Simulation summary

At the r2SCAN+rVV10 level, orthorhombic Cs2MgTiS4 [Fddd, No. 70] shows a conduction-band density-of-states effective mass of 2.8 m₀, an effective DOS Nc (T = 300 K) of 1.2e+20 cm^-3, an energy separation between the two lowest conduction bands of 0.00 eV, a valence-band hole effective mass of 2.3 m₀, a hole DOS mass mdh of 3.6 m₀ and an effective density of states in the valence band at 300 K of 1.7e+20 cm^-3. At the r2SCAN level, orthorhombic TaSbO4 [Pnna, No. 52] shows a conduction-band density-of-states effective mass of 3.2 m₀, an effective DOS Nc (T = 300 K) of 1.4e+20 cm^-3, an energy separation between the two lowest conduction bands of 0.00 eV, a valence-band hole effective mass of 3.0 m₀, a hole DOS mass mdh of 5.2 m₀ and an effective density of states in the valence band at 300 K of 3e+20 cm^-3. At the r2SCAN level, trigonal KNaCeF6 [P-3, No. 147] shows a conduction-band density-of-states effective mass of 23 m₀, an effective DOS Nc (T = 300 K) of 2.8e+21 cm^-3, an energy separation between the two lowest conduction bands of 0.00 eV, a valence-band hole effective mass of 14 m₀, a hole DOS mass mdh of 24 m₀ and an effective density of states in the valence band at 300 K of 2.9e+21 cm^-3. According to r2SCAN+rVV10, tetragonal Cs4PaSe4 [I-42m, No. 121] has a conduction-band density-of-states effective mass of 20 m₀, an effective DOS Nc (T = 300 K) of 2.2e+21 cm^-3, a ΔE to next CB (same spin) of 0.00 eV, an opposite-spin CB edge relative to the overall CB minimum of 0.56 eV, a valence-band hole effective mass of 27 m₀ and a hole DOS mass mdh of 12 m₀. At the r2SCAN+U level, rhombohedral Ra4CeMn3O12 [R-3m, No. 166] shows a conduction-band density-of-states effective mass of 41 m₀, an effective DOS Nc (T = 300 K) of 6.5e+21 cm^-3, a ΔE to next CB (same spin) of 0.00 eV, a valence-band hole effective mass of 4.6 m₀, a hole DOS mass mdh of 3.0 m₀ and an effective density of states in the valence band at 300 K of 1.3e+20 cm^-3. At the r2SCAN+rVV10 level, Cs4NdPm3Se8 [R-3m] shows a conduction-band density-of-states effective mass of 1.2 m₀, an effective DOS Nc (T = 300 K) of 3.2e+19 cm^-3, an energy separation between the two lowest conduction bands of 0.00 eV, a valence-band hole effective mass of 0.76 m₀, a hole DOS mass mdh of 1.5 m₀ and an effective density of states in the valence band at 300 K of 4.7e+19 cm^-3. At the r2SCAN level, trigonal AgScS2 [P3m1, No. 156] shows a conduction-band density-of-states effective mass of 2.7 m₀, an effective DOS Nc (T = 300 K) of 1.1e+20 cm^-3, an energy separation between the two lowest conduction bands of 1.26 eV, a valence-band hole effective mass of 0.64 m₀, a hole DOS mass mdh of 1.3 m₀ and an effective density of states in the valence band at 300 K of 3.7e+19 cm^-3. According to r2SCAN, orthorhombic WCr2Si6 [C222, No. 21] has a conduction-band density-of-states effective mass of 1.1 m₀, an effective DOS Nc (T = 300 K) of 2.8e+19 cm^-3, an energy separation between the two lowest conduction bands of 0.25 eV, a valence-band hole effective mass of 0.83 m₀, a hole DOS mass mdh of 1.3 m₀ and an effective density of states in the valence band at 300 K of 3.6e+19 cm^-3. At the r2SCAN level, triclinic RbRu(HF2)F4 [P1, No. 1] shows a conduction-band density-of-states effective mass of 34 m₀, an effective DOS Nc (T = 300 K) of 4.9e+21 cm^-3, a ΔE to next CB (same spin) of 0.34 eV, a valence-band hole effective mass of 46 m₀, a hole DOS mass mdh of 22 m₀ and an effective density of states in the valence band at 300 K of 2.6e+21 cm^-3. At the r2SCAN+U level, monoclinic YTiSi2O7 [C2, No. 5] shows a conduction-band density-of-states effective mass of 13 m₀, an effective DOS Nc (T = 300 K) of 1.2e+21 cm^-3, a ΔE to next CB (same spin) of 0.00 eV, an opposite-spin CB edge relative to the overall CB minimum of 0.62 eV, a valence-band hole effective mass of 30 m₀ and a hole DOS mass mdh of 18 m₀. At the r2SCAN+rVV10 level, monoclinic C5H6O4S3 [C2/c, No. 15] shows a conduction-band density-of-states effective mass of 6.2 m₀, an effective DOS Nc (T = 300 K) of 3.8e+20 cm^-3, an energy separation between the two lowest conduction bands of 0.00 eV, a valence-band hole effective mass of 1.3 m₀, a hole DOS mass mdh of 2.4 m₀ and an effective density of states in the valence band at 300 K of 9.2e+19 cm^-3. According to r2SCAN+rVV10, triclinic Li2NpPuBr8 [P-1, No. 2] has a conduction-band density-of-states effective mass of 10 m₀, an effective DOS Nc (T = 300 K) of 8.1e+20 cm^-3, a ΔE to next CB (same spin) of 0.00 eV, an opposite-spin CB edge relative to the overall CB minimum of 1.68 eV, a valence-band hole effective mass of 13 m₀ and a hole DOS mass mdh of 5.3 m₀. At the r2SCAN+rVV10 level, rhombohedral KCmTe2 [R-3m, No. 166] shows a conduction-band density-of-states effective mass of 1.2 m₀, an effective DOS Nc (T = 300 K) of 3.3e+19 cm^-3, a ΔE to next CB (same spin) of 0.03 eV, a valence-band hole effective mass of 0.61 m₀, a hole DOS mass mdh of 0.89 m₀ and an effective density of states in the valence band at 300 K of 2.1e+19 cm^-3. According to r2SCAN+rVV10, tetragonal Rb2AsI5 [I4mm, No. 107] has a conduction-band density-of-states effective mass of 1.5 m₀, an effective DOS Nc (T = 300 K) of 4.5e+19 cm^-3, an energy separation between the two lowest conduction bands of 0.94 eV, a valence-band hole effective mass of 2.0 m₀, a hole DOS mass mdh of 4.4 m₀ and an effective density of states in the valence band at 300 K of 2.3e+20 cm^-3. At the r2SCAN+rVV10 level, rhombohedral FrK2Au3Bi2 [R-3m, No. 166] shows a conduction-band density-of-states effective mass of 0.23 m₀, an effective DOS Nc (T = 300 K) of 2.7e+18 cm^-3, an energy separation between the two lowest conduction bands of 0.77 eV, a valence-band hole effective mass of 0.35 m₀, a hole DOS mass mdh of 1.9 m₀ and an effective density of states in the valence band at 300 K of 6.7e+19 cm^-3. At the r2SCAN+U+rVV10 level, RbSrTiBr6 [Cc] shows a conduction-band density-of-states effective mass of 7.3 m₀, an effective DOS Nc (T = 300 K) of 5e+20 cm^-3, a ΔE to next CB (same spin) of 0.00 eV, an opposite-spin CB edge relative to the overall CB minimum of 0.67 eV, a valence-band hole effective mass of 11 m₀ and a hole DOS mass mdh of 4.6 m₀. At the r2SCAN+rVV10 level, monoclinic Tl2PtI4Br2 [C2/m, No. 12] shows a conduction-band density-of-states effective mass of 0.54 m₀, an effective DOS Nc (T = 300 K) of 9.9e+18 cm^-3, an energy separation between the two lowest conduction bands of 1.06 eV, a valence-band hole effective mass of 0.91 m₀, a hole DOS mass mdh of 1.9 m₀ and an effective density of states in the valence band at 300 K of 6.6e+19 cm^-3. At the r2SCAN+rVV10 level, C6H18Cl4P2Si [P21/c] shows a conduction-band density-of-states effective mass of 9.9 m₀, an effective DOS Nc (T = 300 K) of 7.8e+20 cm^-3, an energy separation between the two lowest conduction bands of 0.00 eV, a valence-band hole effective mass of 46 m₀, a hole DOS mass mdh of 24 m₀ and an effective density of states in the valence band at 300 K of 2.9e+21 cm^-3. At the r2SCAN+rVV10 level, LiBe2AlTe4 [I-42m] shows a conduction-band density-of-states effective mass of 1.1 m₀, an effective DOS Nc (T = 300 K) of 2.7e+19 cm^-3, an energy separation between the two lowest conduction bands of 0.00 eV, a valence-band hole effective mass of 0.56 m₀, a hole DOS mass mdh of 1.4 m₀ and an effective density of states in the valence band at 300 K of 4.2e+19 cm^-3. At the r2SCAN level, half-Heusler ScNiBi [F-43m] shows a conduction-band density-of-states effective mass of 2.6 m₀, an effective DOS Nc (T = 300 K) of 1.1e+20 cm^-3, an energy separation between the two lowest conduction bands of 1.44 eV, a valence-band hole effective mass of 0.38 m₀, a hole DOS mass mdh of 1.2 m₀ and an effective density of states in the valence band at 300 K of 3.2e+19 cm^-3. At the r2SCAN+rVV10 level, Tl4Tb3ErS8 [R-3m] shows a conduction-band density-of-states effective mass of 2.0 m₀, an effective DOS Nc (T = 300 K) of 7.1e+19 cm^-3, an energy separation between the two lowest conduction bands of 0.00 eV, a valence-band hole effective mass of 0.36 m₀, a hole DOS mass mdh of 0.40 m₀ and an effective density of states in the valence band at 300 K of 6.3e+18 cm^-3. According to r2SCAN, Na3Y3US8 [R-3m] has a conduction-band density-of-states effective mass of 9.4 m₀, an effective DOS Nc (T = 300 K) of 7.2e+20 cm^-3, a ΔE to next CB (same spin) of 0.14 eV, a valence-band hole effective mass of 23 m₀, a hole DOS mass mdh of 13 m₀ and an effective density of states in the valence band at 300 K of 1.2e+21 cm^-3. At the r2SCAN level, tetragonal Ca2Cu3O4Br2 [I4/mmm, No. 139] shows a conduction-band density-of-states effective mass of 1.7 m₀, an effective DOS Nc (T = 300 K) of 5.6e+19 cm^-3, a ΔE to next CB (same spin) of 0.25 eV, an opposite-spin CB edge relative to the overall CB minimum of 0.04 eV, a valence-band hole effective mass of 1.3 m₀ and a hole DOS mass mdh of 2.0 m₀. According to r2SCAN, monoclinic Ca2GdTaO6 [Pc, No. 7] has a conduction-band density-of-states effective mass of 2.8 m₀, an effective DOS Nc (T = 300 K) of 1.2e+20 cm^-3, a ΔE to next CB (same spin) of 0.03 eV, an opposite-spin CB edge relative to the overall CB minimum of 0.27 eV, a valence-band hole effective mass of 7.1 m₀ and a hole DOS mass mdh of 8.5 m₀.